Computed values

- InAlBN3 [P3m1]: GGA-PBEsol (remark: doubtful) εs 19
- Li2SrSnS4 [#121]: r2SCAN meta-GGA εs 10
- Ga5AlN6 [#156], biaxially strained by -3.6% in the (10-10) plane: GGA-PBE εs 10
- Sc8InGaAl2N12 [#2], biaxially strained by -4.5% in the (001) plane: GGA-PBE (remark: doubtful) εs 41
- Cs2RbF3 [#139], biaxially strained by +1.2% in the (110) plane: GGA-PBE εs 12
- K2TaSbO6 [#148], in the Ag2TaSbO6 lattice: GGA-PBE εs 17
- cesium silicofluoride [#225], ε_[111] = -1%, uniaxial: r²SCAN+D3(BJ) εs 5
- 3C-carborundum, biaxially strained by +1.5% in the (110) plane: GGA-PBEsol εs 11; vs observed: unstrained SiC (3C, F-43m): static permittivity = 9.7 (300 K)
- AlAsO4 [I-4]: GGA-PBEsol εs 4
- zinc-blende aluminum monophosphide [#216], biaxially strained by +1% in the (111) plane: GGA-PBEsol εs 11; vs observed: unstrained AlP (zincblende, F-43m): static permittivity = 9.8
- Nowotny–Juza LiMgAs, ε = +1.5% along [001], all other strain components zero: GGA-PBE εs 13
- AgAlTe2 [I-42d], -0.8% biaxial strain in the (001) plane: GGA-PBE (remark: doubtful) εs 11
- pyrite-type CdS2 [Pa-3], +3% uniaxial strain along [111], other dimensions held: GGA-PBEsol (remark: doubtful) εs 15
- BAlNP [#160]: GGA-PBEsol εs 10
- ceria (ceric oxide), biaxially strained by +1% in the (111) plane: GGA-PBEsol εs 29; vs observed: unstrained CeO2 (cubic, Fm-3m): static permittivity = 26
- KRbSn2O3 [#166], biaxially strained by +1.6% in the (0001) plane: DFT-LDA (remark: doubtful) εs 14